DFT results

According to PET-OMAD-S (machine-learned potential), monoclinic Ag2Te2S (C2/m) has a bulk modulus of 51 GPa.
At the r²SCAN level, Fe6AlGaSi4 (P6/mmm) shows a bulk modulus of 150 GPa.
According to GGA-PBEsol, orthorhombic MgZnLa2Sn2 (Immm) (remark: doubtful: it relaxed to a cell whose proportions differ from the given one's by over 8%) has a bulk modulus of 58 GPa.
According to MACE-MPA-0 (machine-learned potential), NbW3Mo8 (Cmmm) has a bulk modulus of 320 GPa.
According to rVV10, tetragonal Bi2O2BrI (P4mm) has a bulk modulus of 39 GPa.
At the MACE-MPA-0 (machine-learned potential) level, orthorhombic Y8O3N3 (C222) shows a bulk modulus of 114 GPa.
At the MACE-MPA-0 (machine-learned potential) level, cubic BaSrScTiO6 (F-43m) shows a bulk modulus of 143 GPa.
According to GGA-PBEsol, K2PdH6 (Fm-3m) has a bulk modulus of 17 GPa.
According to MACE-MPA-0 (machine-learned potential), MgTiTa (P4/nmm) has a bulk modulus of 72 GPa.
At the rev-vdW-DF2 level, monoclinic Sb4SeSTe4 (Pm) shows a bulk modulus of 29 GPa.
At the PET-OMAD-S (machine-learned potential) level, HfTi3C3N (R3m) shows a bulk modulus of 239 GPa.
At the PET-OMat-S (machine-learned potential) level, monoclinic MnRu3Ir2 (P2/m) shows a bulk modulus of 230 GPa.
At the LDA level, hexagonal Ca2YGa6 (P6/mmm) shows a bulk modulus of 55 GPa.
According to N12, monoclinic Mg2ZnHgSi4As8 (Pm) has a bulk modulus of 59 GPa.
At the GGA-PBEsol level, trigonal AlGeP (P3m1) shows a bulk modulus of 80 GPa.
At the GGA-PBEsol level, MnPt4Ni5 (P4/m) shows a bulk modulus of 227 GPa.
According to GGA-PBEsol, tetragonal SrLa2Ag (P4mm) has a bulk modulus of 27 GPa.
According to HSE, Zr3SiC (Cmcm) has a bulk modulus of 162 GPa.
At the GGA-PBEsol level, tetragonal Zr4NbN4 (I4/m) shows a bulk modulus of 240 GPa.
At the PET-OMAD-S (machine-learned potential) level, orthorhombic Ag2Nb2Se5S (Amm2) shows a bulk modulus of 80 GPa.
At the HSE level, Y6AsPSb4 (Cmmm) shows a bulk modulus of 69 GPa.
At the PET-MAD-S 1.6 (machine-learned potential) level, rhombohedral ZrTi3V6Ir2 (R3m) shows a bulk modulus of 158 GPa.
According to PET-OMat-S (machine-learned potential), tetragonal NbIr2 (I41/amd) has a bulk modulus of 280 GPa.
According to r²SCAN, triclinic Li6TaNb4VCo6Al6 (P1) has a bulk modulus of 138 GPa.
At the PET-MAD-S 1.6 (machine-learned potential) level, Cd4HgSeTe4 (P1) shows a bulk modulus of 39 GPa.
At the GGA-PBEsol level, orthorhombic WMoCrC3 (Amm2) (remark: doubtful: it relaxed to a cell whose proportions differ from the given one's by over 8%) shows a bulk modulus of 374 GPa.
At the rVV10 level, monoclinic Pb4AtI7 (Cm) shows a bulk modulus of 17 GPa.
According to MEAM (force field), MnFeNi2 (R3m) has a bulk modulus of 168 GPa.
According to PET-OMat-S (machine-learned potential), V2CoNiSi2 (R-3m) (remark: doubtful: it relaxed to a cell whose proportions differ from the given one's by over 8%) has a bulk modulus of 163 GPa.
At the PET-OMat-S (machine-learned potential) level, V2Ni3PtSi6 (Fmm2) shows a bulk modulus of 160 GPa.
According to r²SCAN, cubic YPb3 (Pm-3m) has a bulk modulus of 55 GPa.
According to r²SCAN, triclinic Sc5Ru (P-1) has a bulk modulus of 67 GPa.